Simulation summary

OH-terminated α-cristobalite SiO2(101) with 4.9 single Si-OH groups per nm², band of the O-H stretch of OH bonded to Hf and Si (one mode per cell) at the reacting site after the step Hf-O-H* + SiH(NMe2)3 → Hf-O-SiH(NMe2)2* + HNMe2 (earlier: HfCl4 binds at O-H and loses Cl as HCl, then H2O replaces the grafted group's Cl with OH, releasing HCl (three times)), cell covering 1.6 square nanometres | PBEsol (remark: such values missed their lab check in r2SCAN+rVV10; the product may have lower forms) | band position (harmonic approximation) 3556 cm^-1